Calculated properties

[r2SCAN] amorphous InGaZnO₄ with a low mass density of 5.24 g cm⁻³, Ga atom (bonded to 4 O; to 5 O without the defect; 3.25 Å from the defect) at interstitial H (charge -1; as a hydroxyl; nearest metals Ga at 2.5 Å, In at 2.8 Å, Zn at 3.1 Å, Ga at 3.2 Å and Zn at 5.4 Å) (remark: such values missed their lab check; a learned potential made the glass; it may ionize in a larger cell; metals trap two of the electrons, and in HSE06 such forms are almost never as stable as charge +1; includes a lasting rearrangement of the glass; the sign means little, as η is near 1): quadrupole coupling C_Q of ⁷¹Ga = 21.8 MHz, field-gradient asymmetry η = 0.95